Computed values

anatase TiO<sub>2</sub> supercell of 8 formula units with 2 Al substituting for Ti and 2 F for O, space group P2221, fully optimized lattice, most stable atomic arrangement found, axes referred to ideal anatase with a ≤ b
functional: r2SCAN+rVV10
remark: this method missed its lab check
wavenumber of the soft transverse optical phonon polarised along a: 245 cm-1
frequency of the soft mode polarized along b: 245 cm-1
polar soft-mode frequency ω<sub>SM</sub> along c: 299 cm-1
fractional soft-mode contribution to ε<sub>ion</sub> along a: 0.14
relative contribution of the soft mode to the lattice dielectric constant along b: 0.14
soft-mode share of the c-axis lattice permittivity: 0.26

anatase TiO2 with 1 Gd for Ti and 1 Ta for Ti in 8 formula units, lowest arrangement found, stress-free, space group P1, the ideal anatase cell's axes a ≤ b
functional: DFT-LDA
remark: the same calculation in r2SCAN+rVV10 missed its lab check; the cell is polar, so this may be a frozen ferroelectric's response
wavenumber of the soft transverse optical phonon polarised along a: 150 cm-1
frequency of the soft mode polarized along b: 42 cm-1
polar soft-mode frequency ω<sub>SM</sub> along c: 268 cm-1
fractional soft-mode contribution to ε<sub>ion</sub> along a: 0.12
relative contribution of the soft mode to the lattice dielectric constant along b: 0.14
soft-mode share of the c-axis lattice permittivity: 0.13

anatase-type TiO<sub>2</sub> containing 1 oxygen vacancy and 1 Ti-site Sr for every 16 formula units, lowest-energy config. found, stress = 0, SG Pm, ideal anatase axes a ≤ b
functional: DFT (PBEsol)
remark: the same calculation in r2SCAN+rVV10 missed its lab check; the cell is polar, so this may be a frozen ferroelectric's response
wavenumber of the soft transverse optical phonon polarised along a: 248 cm-1
frequency of the soft mode polarized along b: 90 cm-1
polar soft-mode frequency ω<sub>SM</sub> along c: 307 cm-1
fractional soft-mode contribution to ε<sub>ion</sub> along a: 0.25
relative contribution of the soft mode to the lattice dielectric constant along b: 0.12
soft-mode share of the c-axis lattice permittivity: 0.44

Ruddlesden-Popper Sr2TiO4, (001) film at -0.5% biaxial strain, space group I4/mmm, the ideal Ruddlesden-Popper cell's axes a ≤ b
functional: DFT (PBEsol)
remark: the same calculation in r2SCAN+rVV10 missed its lab check; r2SCAN+rVV10 missed a lab check of how strain shifts anatase's soft mode
wavenumber of the soft transverse optical phonon polarised along a: 139 cm-1
frequency of the soft mode polarized along b: 139 cm-1
polar soft-mode frequency ω<sub>SM</sub> along c: 212 cm-1
fractional soft-mode contribution to ε<sub>ion</sub> along a: 0.71
relative contribution of the soft mode to the lattice dielectric constant along b: 0.71
soft-mode share of the c-axis lattice permittivity: 0.33

anatase TiO<sub>2</sub> supercell of 16 formula units with 1 Al substituting for Ti and 1 Cl for O, space group P1, fully optimized lattice, most stable atomic arrangement found, axes referred to ideal anatase with a ≤ b
functional: r2SCAN+rVV10
remark: this method missed its lab check; the cell is polar, so this may be a frozen ferroelectric's response
wavenumber of the soft transverse optical phonon polarised along a: 274 cm-1
frequency of the soft mode polarized along b: 46 cm-1
polar soft-mode frequency ω<sub>SM</sub> along c: 46 cm-1
fractional soft-mode contribution to ε<sub>ion</sub> along a: 0.23
relative contribution of the soft mode to the lattice dielectric constant along b: 0.23
soft-mode share of the c-axis lattice permittivity: 0.15

anatase TiO<sub>2</sub>:Te (3 Te_Ti per 8 f.u.), stress-free P1 structure, one SQS configuration, indexed on the ideal anatase cell with a ≤ b
functional: DFT-LDA
remark: the same calculation in r2SCAN+rVV10 missed its lab check; the anatase cell is partly reconstructed; the cell is polar, so this may be a frozen ferroelectric's response
wavenumber of the soft transverse optical phonon polarised along a: 74 cm-1
frequency of the soft mode polarized along b: 199 cm-1
polar soft-mode frequency ω<sub>SM</sub> along c: 74 cm-1
fractional soft-mode contribution to ε<sub>ion</sub> along a: 0.07
relative contribution of the soft mode to the lattice dielectric constant along b: 0.09
soft-mode share of the c-axis lattice permittivity: 0.15

Sr-doped rock-salt MgO (2 Sr replacing Mg in 16 formula units), one quasi-random cell, stress-free, space group Fmmm, pseudocubic axes a ≤ b ≤ c
functional: DFT (PBEsol)
remark: the same calculation in r2SCAN+rVV10 missed its lab check
wavenumber of the soft transverse optical phonon polarised along a: 148 cm-1
frequency of the soft mode polarized along b: 148 cm-1
polar soft-mode frequency ω<sub>SM</sub> along c: 138 cm-1
fractional soft-mode contribution to ε<sub>ion</sub> along a: 0.22
relative contribution of the soft mode to the lattice dielectric constant along b: 0.22
soft-mode share of the c-axis lattice permittivity: 0.50

layered perovskite Sr<sub>3</sub>Ti<sub>2</sub>O<sub>7</sub> (Ruddlesden-Popper) with 1 La in place of Sr and 1 Sc in place of Ti for every 2 formula units, lowest arrangement found, stress-free, space group P1, the ideal Ruddlesden-Popper cell's axes a ≤ b
functional: DFT-LDA
remark: the same calculation in r2SCAN+rVV10 missed its lab check; the cell is polar, so this may be a frozen ferroelectric's response
wavenumber of the soft transverse optical phonon polarised along a: 100 cm-1
frequency of the soft mode polarized along b: 123 cm-1
polar soft-mode frequency ω<sub>SM</sub> along c: 200 cm-1
fractional soft-mode contribution to ε<sub>ion</sub> along a: 0.14
relative contribution of the soft mode to the lattice dielectric constant along b: 0.23
soft-mode share of the c-axis lattice permittivity: 0.19